Calculations on the Cl–Cs pair (neutral atoms, isolated) (for the lowest-energy unrestricted determinant found) with scalar-relativistic r2SCAN yield a net number of unpaired electrons at 1.3 Å of 2, a net number of unpaired electrons at 1.4 Å of 0.00, a net number of unpaired electrons at 1.5 Å of 0.00, a net number of unpaired electrons at 1.6 Å of 0.00, a net number of unpaired electrons at 1.8 Å of 0.00 and a net number of unpaired electrons at 2 Å of 0.00.
Calculations on the gas-phase dissociative ionization e⁻ + Al(MeCp)Me → Al(MeCp) + CH3⁺ + 2 e⁻ with ωB97M-V//ωB97X-D3(BJ) (remark: not checked against measurements) yield a minimum energy thermochemically required for the reaction at 0 K of 10.69 eV.
With r2SCAN with HSE06 band edges + a polaron self-interaction correction, we obtain for tungsten replacing titanium (WTi) in tetragonal barium titanate (remark: the perfect host is probably unstable at 0 K) a zero-phonon transition energy for hole capture by the q = +1 defect of 3.07 eV, a relaxation energy E_rel (hole capture, initial charge +1) of 0.57 eV, a mean phonon energy ħω for hole capture at q = +1 of 78 meV, a Huang–Rhys factor (lower bound) for hole capture in the +1 charge state of 7.2, a classical activation barrier to radiationless hole capture at a centre of charge +1 of 2.77 eV and a full width at half maximum of the emission band at 300 K for hole capture at charge +1 of 0.52 eV.
Calculations on hydrogen interstitial near the interface between monoclinic HfO2(001) and amorphous SiO2 (within amorphous SiO2, 6.3 Å off interface 1, attached to 1 O in charge state q = +1, to 1 Si in charge state q = -1) with TASK (remark: one site in one model; its depth differs with its charge; the same calculation in HSE06 missed its lab check) yield a U_eff (q = 0) of -1.39 eV.
Calculations on the Cr–Y pair (neutral atoms, isolated) (zero of energy at infinitely separated atoms, lowest electronic state obtained) with scalar-relativistic LDA (remark: not checked against measurements) yield an energy relative to the separated atoms at R = 0.25 Å of 9670.6 eV, an energy relative to the separated atoms at R = 0.3 Å of 6411.2 eV, an energy relative to the separated atoms at R = 0.35 Å of 4303.4 eV, an energy relative to the separated atoms at R = 0.4 Å of 2960.7 eV, an energy relative to the separated atoms at R = 0.45 Å of 2119.0 eV and an energy relative to the separated atoms at R = 0.5 Å of 1555.6 eV.
Calculations on a Zn atom (bonded to 4 O; 3.15 Å from the defect) at an O vacancy holding one H (charge +1; as H on metal; the missing O was bonded to 1 Ga and 2 Zn; nearest metals Ga at 1.7 Å, Zn at 2.0 Å, Ga at 3.0 Å, Zn at 3.1 Å and Ga at 3.7 Å) in a-InGaZnO4 at a low density of 5.53 g/cm³ with LAK on r2SCAN geometries (remark: such values missed their lab check; a learned potential made the glass) yield a ⁶⁷Zn quadrupole coupling C_Q (eQV_zz/h) of 34.3 MHz.
Calculations on SrPtSi (space group #198) (r2SCAN-relaxed structure) with PBEsol + Boltzmann transport with a constant mean free path (remark: the same calculation in r2SCAN missed its lab check) yield an apparent carrier concentration from the magnitude of the mean Hall coefficient at 295 K of 0.568 ×10²² cm⁻³ and a μH/λ at 295 K (mean free path λ in nm) of 2.72 cm²/Vs.
Calculations on the Li–K pair (neutral atoms, isolated) (zero of energy at infinitely separated atoms, lowest electronic state obtained) with scalar-relativistic r2SCAN (remark: not checked against measurements) yield an energy relative to the separated atoms at R = 0.6 Å of 117.2 eV, an energy relative to the separated atoms at R = 0.7 Å of 79.30 eV, an energy relative to the separated atoms at R = 0.8 Å of 55.19 eV, an energy relative to the separated atoms at R = 0.9 Å of 38.46 eV, an energy relative to the separated atoms at R = 1 Å of 26.57 eV and an energy relative to the separated atoms at R = 1.1 Å of 18.28 eV.
With r2SCAN+rVV10, we obtain for carbon at the coincidence interface joining Ir(111) to a graphene bilayer (1 solute per 0.83 nm², 13:16 surface-cell coincidence, twist 13.9°, graphene strain -0.5% and -0.5%) (remark: the same calculation in r2SCAN missed its lab check; an idealized interface, with no sites tried inside the graphene; may not be fully relaxed) a Rice-Wang change in cleavage work per impurity atom (negative when embrittling), impurity left on the Ir side of the cleaved interface of -0.18 eV and an areal change in interface separation energy caused by the solute, solute left on the Ir surface of -0.03 J m⁻².
With DD-PBE0 on HSE06 geometries, we obtain for Al on Si's site next to interstitial H in β-Si3N4 (space group P63/m) (charge -1, spin 1/2, about Cs symmetry, nucleus: N with 3 Si at 1.73 to 1.75 Å, 2.46 Å from the atom with the most spin) (remark: this charge is never the stable one) a ¹⁴N Fermi contact hyperfine constant of 4.53 MHz, a nitrogen-14 anisotropic hyperfine parameter (A∥ − a)/2 of 2.55 MHz, an e²Qq/h (¹⁴N) of -2.33 MHz and a local spin population from Voronoi analysis of 0.041 electrons.
Calculations on the oxygen–vacancy complex (OC–VSi) in zincblende silicon carbide (3C polytype, charge -1, spin 1/2, about Cs symmetry, nucleus: C with 3 Si at 1.78 to 1.80 Å, 3.31 Å from the atom with the most spin, mean of 2 alike) with r2SCAN on HSE06 geometries (remark: in a test radical the isotropic part was over 25% off the all-electron value) yield an A_iso(¹³C) of 30.1 MHz and a dipolar ¹³C hyperfine coupling constant T (A∥ = a_iso + 2T) of 7.42 MHz.
With ωB97X-D3(BJ), we obtain for the insertion channel of the gas-phase SiCl2 + WF6 reaction leading to W(SiCl2F)F5 an entropy of activation at 298 K and 1 bar (singlet pathway, from separated reactants) of -147.5 J/(mol K) and a ΔE_ZPE (singlet TS minus separated reactants) of 2.2 kJ/mol.
With PBE0-D3(BJ), we obtain for the gas-phase reaction Co(tfac)2 → Co(tfac) + tfac (tfac: trifluoroacetylacetonato) a Co-O internuclear distance to the outgoing ligand in the undissociated reactant of 1.932 Å, a total Wiberg-Mayer bond order to the leaving ligand of 0.61, a QTAIM charge of the leaving ligand in the reactant of -0.71 e and an electronic bond dissociation energy without fragment relaxation of 521 kJ/mol.
Calculations on an In atom (neighbours O at 2.10, 2.12, 2.28 and 2.30 Å; nearest metal Ga at 3.22 Å; 2.1 Å from the defect) with the most spin in its sphere at an O vacancy (charge +1; the missing O was bonded to 4 In; nearest metals In at 2.1 Å, In at 2.2 Å, In at 2.6 Å, In at 2.6 Å and In at 3.7 Å) in amorphous In-Ga-Zn-O (In:Ga:Zn = 3:1:1) with HSE06 on r2SCAN geometries (remark: a learned potential made the glass; the structure isn't a minimum in HSE06; it may ionize in a larger cell; this form is never the stable one in HSE06) yield a local s spin magnetization inside the PAW sphere of 0.091 electrons, a np↑ − np↓ within the atomic PAW sphere of 0.045 electrons and a d component of the site-projected spin magnetisation (PAW sphere) of 0.010 electrons.
With RPBE-D3//r2SCAN+rVV10, we obtain for MoCl5 adsorbed on bare monoclinic ZrO2(-111) (coverage 0.75 per nm², reacted: split into MoCl4 (on O and Zr) and Cl (on Zr), 1 Mo-Cl bond opened) (remark: not checked against measurements; other products may be lower) an energy change on reactive adsorption of the gas-phase molecule (negative if exothermic) of -3.13 eV.
Calculations on the reaction CuCl(CNCH3)* → CuCl(CNCH3)(g) at the added Cu atom (originally bonded to 3 Cu) on adatom on Cu(111) (1.37 nm² slab cell) with r2SCAN+rVV10 (remark: not checked against measurements) yield an energy required for desorption of the etch product of 1.84 eV.
With harmonic transition-state theory on RPBE//rev-vdW-DF2, we obtain for the conversion of hexafluoroacetylacetonate and N2H4 to hexafluoroacetylacetone (enol) and NH2NH on iridium (211) (all species adsorbed) (Hhfac: hexafluoroacetylacetone (enol), hfac: hexafluoroacetylacetonate) a lg(kf/s⁻¹) at 200 °C, site-normalised, unit coverages of 6.5, a lg(kf/s⁻¹) at 300 °C, site-normalised, unit coverages of 7.6, a lg(kf/s⁻¹) at 400 °C, site-normalised, unit coverages of 8.3 and a log10 of the backward rate constant in site⁻¹ s⁻¹ at 300 °C and unit coverages of 10.0.
With HSE06 hybrid DFT, we obtain for amorphous indium gallium zinc oxide (In:Ga:Zn = 3:2:1 in atomic ratio) with interstitial oxygen (at a site where it rests at charge 0 as a peroxide ion, with O bonded to Ga at 1.97 Å, Ga at 2.02 Å, Zn at 2.15 Å, and O bonded to In at 2.18 Å, Zn at 2.24 Å) (remark: a learned potential made the glass; not checked against measurements, and a related check on crystals missed; a single hole may be bound too weakly; one site in one model) an E_CBM - E(0/-) of 0.15 eV, an E_CBM - E(-/2-) of 1.21 eV, an E(0/-) - E_VBM of 2.24 eV and an E(-/2-) - E_VBM of 1.17 eV.
Calculations on the gas-phase dissociative electron attachment e⁻ + SnEtCl2 → SnEtCl + Cl⁻ with PBE0-D3(BJ)//ωB97X-D3(BJ) (remark: not checked against measurements) yield a minimum energy thermochemically required for the reaction at 0 K of -0.81 eV.
Calculations on a free-standing (0001) film of 5 cation layers cut from layered hexagonal (P63/mmc) GaN (indices in the a, b, c = 3.3, 3.3, 4.7 Å setting, adsorbate-free) with r2SCAN+rVV10 (remark: not checked against measurements) yield a cation layer 1 effective coordination number (layers numbered from the surface, mean of top and bottom) of 3.4, a cation layer 2 effective coordination number (layers numbered from the surface, mean of top and bottom) of 3.5 and a cation layer 3 effective coordination number (layers numbered from the surface, mean of top and bottom) of 3.5.
With DD-PBE0 on HSE06 geometries, we obtain for carbon replacing nitrogen (CN) in wurtzite aluminum nitride (space group #186) (charge 0, spin 1/2, about Cs symmetry, nucleus: Al with 3 N at 1.89 Å and 1 C at 1.93 Å, 1.93 Å from the atom with the most spin) (remark: the isotropic part lacks core polarization) an isotropic hyperfine parameter a for ²⁷Al of -22.9 MHz and an axial part b of the aluminum-27 hyperfine interaction (A∥ = A_iso + 2b) of 0.99 MHz.
Calculations on the gas-phase dissociation Mo(iPr)F5 → Mo(iPr)F4 + F with r2SCAN-D4//ωB97X-D3(BJ) (remark: not checked against measurements) yield an energy required to break the bond at T = 0 K of 3.78 eV.
With r2SCAN+rVV10, we obtain for Al0.67Sc0.33N:Ca (rock salt, 18.8 cation% Ca, 6.25% of N sites vacant for charge compensation) (zero stress, one Al23Sc16Ca9N45 special quasirandom structure (SQS)) a cell volume per cation of 22.14 Å³.
With r2SCAN meta-GGA, we obtain for wurtzite Al0.67Sc0.33N carrying Mg on the cation sublattice at 8.33% site occupancy and O on the anion sublattice at 8.33% site occupancy (zero stress, one Al28Sc16Mg4N44O4 special quasirandom structure (SQS)) (remark: not checked against measurements) a lattice parameter a of 3.293 Å and a c of 4.968 Å.
With scalar-relativistic r2SCAN, we obtain for the Li–C pair (neutral atoms, isolated) (energetically lowest electronic state obtained) a HOMO eigenvalue at an interatomic distance of 0.6 Å of -7.43 eV, a HOMO eigenvalue at an interatomic distance of 0.7 Å of -6.83 eV, a HOMO eigenvalue at an interatomic distance of 0.8 Å of -6.20 eV, a HOMO eigenvalue at an interatomic distance of 0.9 Å of -5.62 eV, a HOMO eigenvalue at an interatomic distance of 1 Å of -5.13 eV and a HOMO eigenvalue at an interatomic distance of 1.1 Å of -4.74 eV.
Calculations on gaseous SnCl(NH2)2 (name: diamidochlorotin) with ωB97X-D3(BJ) yield a zero-point energy correction of 1.394 eV, a min. harmonic vib. freq. of 69 cm^-1 and a highest ν_harm of 3638 cm^-1.
With transition-state theory with Eckart tunneling on PW6B95-D3(BJ)//ωB97X-D3(BJ), we obtain for the gas-phase reaction CoCp2 + SiH(NH2)3 → CoHCp + Si(NH2)3(cyclo[CHCHCHCHCH]) (second reactant: a molecular model of a hydride on nitride; surface modeled: silicon nitride) (remark: not checked against measurements; another of the model's groups binds in the highest saddle, which may lie too low; needs a change of spin, so may be far slower) a lg(k/cm³ molecule⁻¹ s⁻¹) for reaction on the quartet spin surface at 100 °C and p → ∞ of -29.6, a lg(k/cm³ molecule⁻¹ s⁻¹) for reaction on the quartet spin surface at 200 °C and p → ∞ of -26.6, a lg(k/cm³ molecule⁻¹ s⁻¹) for reaction on the quartet spin surface at 300 °C and p → ∞ of -24.6 and a lg(k/cm³ molecule⁻¹ s⁻¹) for reaction on the quartet spin surface at 400 °C and p → ∞ of -23.3.
Calculations on the dissociation of adsorbed SiN(CH3)2 into adsorbed N(CH3)2 and Si on Ni/Si-terminated NiSi(111) with harmonic transition-state theory on optB88-vdW//rev-vdW-DF2 (remark: the same calculation in rev-vdW-DF2 missed its lab check on barriers) yield a log10(kf/s⁻¹) at 200 °C of 12.2, a log10(kf/s⁻¹) at 300 °C of 12.4, a log10(kf/s⁻¹) at 400 °C of 12.6 and a log10 of the backward rate constant in site⁻¹ s⁻¹ at 300 °C and unit coverages of 6.9.
Calculations on amorphous indium gallium zinc oxide (In:Ga:Zn = 3:1:2 in atomic ratio) with interstitial oxygen (EF at the CBM, referenced to ½O2) with HISS (remark: a learned potential made the glass; not checked against measurements, and a related check on crystals missed) yield a site-to-site variation (standard deviation) of ΔHf for the defect with charge 0 of 0.29 eV and a site-to-site variation (standard deviation) of ΔHf for the defect with charge -2 of 0.32 eV.
Calculations on atomic Ca incorporated interstitially in a-C:H ([H] = 36 at.%) (average of the lowest-energy sites of the cells) with r2SCAN meta-GGA (remark: not checked against measurements; the glass is a bond-switching model; charge or spin leaves the guest in some cells) yield an E(2+/+) - E_VBM of 0.01 eV.
Calculations on interstitial O2 in a-InGaZnO with In:Ga:Zn = 2:1:1 (for EF at the CB minimum and a reservoir of O2 gas, at the edge of a void where it settles at charge 0 as triplet O2 with a 2.43 Å O–Zn bond, the remaining O having zero metal coordination) with r2SCAN meta-GGA (remark: a learned potential made the glass; not checked against measurements, and a related check on crystals missed; without dispersion; one site in one model) yield a defect formation energy, q = 0 of 0.11 eV and a defect formation energy, q = -2 of -0.58 eV.
Calculations on a Ga atom (neighbours O at 1.82, 1.90, 1.94 and 1.96 Å; H at 1.78 Å; nearest metal Zn at 3.11 Å; 1.78 Å from the defect) at interstitial H (charge 0; as H on metal; nearest metals Ga at 1.8 Å, Zn at 2.6 Å, Zn at 2.7 Å, Ga at 2.7 Å and In at 3.1 Å) in amorphous In-Ga-Zn-O (In:Ga:Zn = 5:1:6) with HSE06 on r2SCAN geometries (remark: a learned potential made the glass; this form is never the stable one in HSE06) yield a local s spin magnetization inside the PAW sphere of -0.007 electrons, a np↑ − np↓ within the atomic PAW sphere of 0.002 electrons and a d component of the site-projected spin magnetisation (PAW sphere) of 0.022 electrons.